Calculated properties

1. Ti$_{3}$CrN$_{4}$ [C2/m]: MACE-MPA-0 (machine-learned potential) volume 9.2 Å³ per atom
2. Al$_{2}$PSb [R3m]: SevenNet-l3i5+D3(BJ) (machine-learned potential) volume 24.3 Å³ per atom